Simulation summary

* NbRu (P4/mmm), Nb 3d core level, reference: niobium, in space group 229: r²SCAN BE relative to EF 203.60 eV, core-level ΔEb 1.30 eV, initial-state component of the XPS chemical shift 1.40 eV, core-level shift due to final-state effects -0.10 eV
* BiYCa2O6 (R3, #146), n-type carriers: HSE06 + spin-orbit coupling absolute Seebeck coefficient S(T = 900 K) at doping level N = 1e+18 cm⁻³ -679 μV K⁻¹, absolute Seebeck coefficient S(T = 900 K) at doping level N = 1e+19 cm⁻³ -482 μV K⁻¹, absolute Seebeck coefficient S(T = 900 K) at doping level N = 1e+20 cm⁻³ -295 μV K⁻¹, absolute Seebeck coefficient S(T = 900 K) at doping level N = 1e+21 cm⁻³ -142 μV K⁻¹
* PdAg2Cl4 (Cmce, #64), mobile holes (h⁺): HSE06 + spin-orbit coupling absolute Seebeck coefficient S(T = 900 K) at doping level N = 1e+18 cm⁻³ 744 μV K⁻¹, absolute Seebeck coefficient S(T = 900 K) at doping level N = 1e+19 cm⁻³ 546 μV K⁻¹, absolute Seebeck coefficient S(T = 900 K) at doping level N = 1e+20 cm⁻³ 350 μV K⁻¹, absolute Seebeck coefficient S(T = 900 K) at doping level N = 1e+21 cm⁻³ 164 μV K⁻¹
* ZnCd2Se3 (Imm2, #44): r2SCAN+rVV10 and r2SCAN vibrational frequency with the highest IR intensity 173 1/cm, IIR of the strongest band 259 km/mol, total infrared absorption intensity 983 km/mol, highest polar LO phonon frequency 233 1/cm
* Bi2Pd4Zr3Sb2 (I-42m, #121), mobile holes (h⁺): r2SCAN + spin-orbit coupling (remark: The undoped crystal's own electrons and holes change the coefficient by 10 μV/K or more up to 10¹⁸ per cm³ at 600 K and up to 10¹⁹ at 900 K, and the second set's often at heavier doping and lower temperature too. Those values, of which some even have their sign reversed, hang on the gap, and on giving electrons and holes the same relaxation time. HSE06 gives these bands a gap of 0.58 eV) absolute Seebeck coefficient S(T = 300 K) at doping level N = 1e+18 cm⁻³ 534 μV K⁻¹, absolute Seebeck coefficient S(T = 300 K) at doping level N = 1e+19 cm⁻³ 336 μV K⁻¹, absolute Seebeck coefficient S(T = 300 K) at doping level N = 1e+20 cm⁻³ 142 μV K⁻¹, absolute Seebeck coefficient S(T = 300 K) at doping level N = 1e+21 cm⁻³ 48 μV K⁻¹
* BiInTeO6 (P-31c): r²SCAN mean longitudinal optical phonon energy 53 meV
* Li3VO4·8H2O (P1, #1), n-type carriers: HSE06 + spin-orbit coupling (remark: The electrons are so heavy that they may hop rather than move in bands, which the calculation assumes) absolute Seebeck coefficient S(T = 300 K) at doping level N = 1e+18 cm⁻³ -805 μV K⁻¹, absolute Seebeck coefficient S(T = 300 K) at doping level N = 1e+19 cm⁻³ -607 μV K⁻¹, absolute Seebeck coefficient S(T = 300 K) at doping level N = 1e+20 cm⁻³ -408 μV K⁻¹, absolute Seebeck coefficient S(T = 300 K) at doping level N = 1e+21 cm⁻³ -207 μV K⁻¹
* ordered CuIn0.5Al0.5Te2 (I-4, #82): r2SCAN+rVV10 r.m.s. amplitude of thermal vibration of Te along the c-axis at T = 298 K 0.106 angstrom, rms displacement of Te perpendicular to c at 298 K 0.105 angstrom